Calculated properties

## Sc₂Cu₅Zn₁₂ (R-3m, no. 166)
DFT (r2SCAN) results
volume-normalized absorption cross section of a small nanosphere in water (400–700 nm): 19 μm²/μm³
volume-normalized absorption cross section of a small nanosphere in water (700–1350 nm): 3.6 μm²/μm³

## Sr₃P₂S₈ (R-3c, no. 167)
r²SCAN+rVV10 results
effective hole mass parallel to the ab plane: 3.3 mₑ
hole eff. mass (c direction): 5.8 mₑ

## AlAmTeO₆ (P-31c, no. 163)
DFT (r2SCAN) results
aluminum 3p occupation number per atom: 0.6
centroid of the occupied Al 3p PDOS (E_VBM = 0): -5.52 eV
americium 6d occupation number per atom: 1.0
centroid of the occupied Am 6d PDOS (E_VBM = 0): -4.81 eV
americium 5f occupation number per atom: 6.2
centroid of the occupied Am 5f PDOS (E_VBM = 0): -0.65 eV

## Mg₂Co₅InB₂ (P4/mbm, no. 127)
DFT (r2SCAN) results
single-crystal elastic constant C11: 221 GPa
single-crystal elastic constant C12: 119 GPa
single-crystal elastic constant C13: 89.5 GPa
single-crystal elastic constant C33: 250 GPa
single-crystal elastic constant C44: 115 GPa
single-crystal elastic constant C66: 64.8 GPa

## CoP₄O₁₂ (P2₁, no. 4)
r²SCAN+U shifted to the HSE06 gap results
computed energy difference ΔE (absorption onset minus band gap): 0.00 eV
direct absorption edge (α = 10 μm⁻¹): 1.41 eV
direct-transition absorption coefficient α(589 nm): 3.2 per μm
maximum theoretical PV efficiency for a 0.5-micrometer-thick absorber (direct absorption only): 33.0 %

## Zr2AgZn (P4/mmm)
DFT (r2SCAN) results
single-crystal elastic constant C11: 123 GPa
single-crystal elastic constant C12: 93.8 GPa
single-crystal elastic constant C13: 104 GPa
single-crystal elastic constant C33: 136 GPa
single-crystal elastic constant C44: 58.3 GPa
single-crystal elastic constant C66: 46.7 GPa

## SrCo2F6 (P-31m)
r²SCAN+U results
opposite-spin valence band edge below the VBM: 0.69 eV
energy separation between the spin-up and spin-down conduction band minima: 0.37 eV

## ScH3 (Fm-3m)
DFT (r2SCAN) results
avg. Bader vol. (Sc): 9.3 Å^3
avg. Bader vol. (H): 5.8 Å^3

## Sr₃Ni₂Rh₇ (R-3m, no. 166)
DFT (r2SCAN) results
avg. Bader vol. (Sr): 16.6 Å^3
avg. Bader vol. (Ni): 12.6 Å^3
avg. Bader vol. (Rh): 19.5 Å^3

## HgMo₆S₈ Chevrel phase
DFT (r2SCAN) results
shear modulus G: 26.6 GPa
Young's modulus: 70.8 GPa
Poisson's ratio (μ): 0.33
ρ: 6.11 g/cm3
hydrostatic bulk modulus: 62.4 GPa
universal elastic anisotropy (A_U): 4.3

## BaY(BO₃)₂ (R-3, no. 148)
DFT (r2SCAN) results
imaginary part of the dielectric constant due to interband transitions at 0.5 eV: 0.03
imaginary part of the dielectric constant due to interband transitions at 0.75 eV: 0.74
imaginary part of the dielectric constant due to interband transitions at 1 eV: 3.8
imaginary part of the dielectric constant due to interband transitions at 1.25 eV: 3.1
imaginary part of the dielectric constant due to interband transitions at 1.5 eV: 1.7
imaginary part of the dielectric constant due to interband transitions at 2 eV: 0.47

## CaPdGaGe₂ (I-4m2, no. 119)
DFT (r2SCAN) results
D(E_F): 0.26 per eV per atom

## CaPt₂Ga₂ (P4/nmm, no. 129)
DFT (r2SCAN) results
platinum 5d occupation number per atom: 9.1
occupied Pt 5d band center relative to the Fermi level: -3.74 eV
gallium 4s occupation number per atom: 1.3
occupied Ga 4s band center relative to the Fermi level: -6.89 eV
gallium 4p occupation number per atom: 2.3
occupied Ga 4p band center relative to the Fermi level: -3.63 eV

## CsRbAs₂S₄ (C2, no. 5)
r²SCAN+rVV10 results
hole eff. mass (c direction): 1.9 mₑ
hole effective mass perpendicular to the bc plane: 11 mₑ
b-axis hole mass m_h,b: 32 mₑ

## V₆AuGa (Pm-3, no. 200)
DFT (r2SCAN) results
computed energy gap including spin-orbit interaction: 0.00 eV

## Mn₃Co₄Ga (I4/mmm, no. 139)
DFT (r2SCAN) results
μ_Co: 1.00 Bohr magnetons
μ_Ga: -0.09 Bohr magnetons

## Ba₆AuAs₂P (P2₁/c, no. 14)
r²SCAN+rVV10 results
barium 5p occupation number per atom: 6.0
centroid of the occupied Ba 5p PDOS (E_VBM = 0): -14.26 eV
gold 5d occupation number per atom: 9.8
centroid of the occupied Au 5d PDOS (E_VBM = 0): -4.80 eV
arsenic 4s occupation number per atom: 1.8
centroid of the occupied As 4s PDOS (E_VBM = 0): -9.82 eV

## ScCo₂IrB (P4/mmm, no. 123)
DFT (r2SCAN) results
single-crystal elastic constant C11: 316 GPa
single-crystal elastic constant C12: 110 GPa
single-crystal elastic constant C13: 65.2 GPa
single-crystal elastic constant C33: 461 GPa
single-crystal elastic constant C44: 70.7 GPa
single-crystal elastic constant C66: 69.6 GPa

## Ti₄CrPd₃ (P4/mmm, no. 123)
DFT (r2SCAN) results
titanium 3d density of states at the Fermi energy per eV per titanium atom: 0.86
chromium 3d density of states at the Fermi energy per eV per chromium atom: 0.33
palladium 4d density of states at the Fermi energy per eV per palladium atom: 0.28

## K2Y4Cu4S9 (C2/m)
DFT (r2SCAN) results
distance between the nearest copper and sulfur atoms: 2.33 Å
distance between the nearest yttrium and sulfur atoms: 2.67 Å
distance between the nearest potassium and sulfur atoms: 3.14 Å

## Ni₂Pt (P-1, no. 2)
DFT (r2SCAN) results
volume: 12 Å^3/atom

## PdCuAu (I4mm, no. 107)
DFT (r2SCAN) results
intensity reflection coefficient at 450 nm: 55 %
intensity reflection coefficient at 550 nm: 61 %
intensity reflection coefficient at 633 nm: 64 %
intensity reflection coefficient at 650 nm: 65 %

## YAu₂Al (R-3m, no. 166)
DFT (r2SCAN) results
bare Drude plasma energy: 6.39 eV
minimum unscreened plasma energy over polarizations: 5.19 eV
lowest-energy plasmon: 2.50 eV
photon-energy span of the clear window above the plasmon: 0.00 eV
−ε′/ε″ (633 nm): 1.1
total solar absorptance of an opaque surface: 32 %

## MgPdPtAu (Pmmm, no. 47)
DFT (r2SCAN) results
bare Drude plasma energy: 6.14 eV
minimum unscreened plasma energy over polarizations: 5.69 eV
−ε′/ε″ (633 nm): 0.14
total solar absorptance of an opaque surface: 36 %
daylight transmission at 10 nm thickness: 20 %
spectral width of the indefinite-permittivity range: 0.00 eV